Si + K system (two neutral atoms in free space), lowest electronic state found, head-on collision, by centre-of-mass energy; scalar-relativistic Hartree-Fock (remark: not checked against measurements); distance of closest approach (at 1000 eV) 0.4315 Å; distance of closest approach (at 3000 eV) 0.2678 Å
F⁻ formation from gaseous CF3CHFCF3 by electron-induced ion-pair dissociation, leaving CF3CHFCF2⁺, parent molecule: 1,1,1,2,3,3,3-heptafluoropropane; B2GP-PLYP-D3(BJ)//ωB97X-D3(BJ) (remark: not checked against measurements); thermochemical threshold energy at 0 K 10.57 eV
one added water molecule (whole or as two hydroxyls) in amorphous Ga-Zn oxide (Ga:Zn = 5:1), at a site beside a void where it rests at charge 0 as two hydroxyls, with O bonded to Ga at 1.90 Å, Ga at 1.93 Å, Zn at 2.18 Å, and O bonded to Ga at 1.89 Å, Fermi level at the conduction band minimum, against water vapour; DD-PBE0 (remark: a learned potential made the glass; not checked against measurements, and a related check on crystals missed; without dispersion; one site in one model; includes a lasting rearrangement of the glass); formation energy (charge 0) -0.68 eV
anatase TiO2 co-doped with 1 Ga and 1 V on Ti sites per 8 formula units, lowest arrangement found, stress-free, space group P-42m; DD-PBE0 on r2SCAN+rVV10 geometries (remark: not checked against measurements); theoretical band gap 3.3 eV
α-cristobalite SiO2(101) with 4.9 single silanols per nm², etch step (*O)2TiF2 + HF(g) → (*O)TiF3 + *OH (HF breaking the Ti-O back bond; once the site has reacted with 1 HF; Ti in place of the reacting Si atom; the site also has a dative bond to *OH), 1.63 nm² cell; rev-vdW-DF2//r2SCAN+rVV10 (remark: not checked against measurements; other bonds change too); reaction energy (from the separated reactants to the product, at the best site found) -0.48 eV
polar orthorhombic (Pca21) ZrO2 with Gd on 6.25% of the cation sites and compensating vacancies on 1.56% of the O sites, clamped to the polar phase's (001) plane at +1% biaxial strain, in its own lowest orientation, one quasi-random Zr30Gd2O63 cell; r2SCAN meta-GGA (remark: not checked against measurements); shortest edge of the pseudocubic cell 5.077 Å; middle edge of the pseudocubic cell 5.150 Å; longest edge of the pseudocubic cell 5.345 Å
a-InGaZnO (In:Ga:Zn = 5:1:3), O atom (bonded to 4 In at 2.16 to 2.23 Å), defect-free, quenched sample 2; HSE06 on r2SCAN geometries (remark: such values missed their lab check; a learned potential made the glass); quadrupole coupling C_Q of ¹⁷O 2.53 MHz
monoclinic (P21/c) HfO2 with La on 12.5% of the cation sites and F on 6.25% of the anion sites, stress-free, one quasi-random Hf28La4O60F4 cell; r2SCAN+rVV10; monoclinic angle 98.7 degrees; volume per cation site 36.04 Å³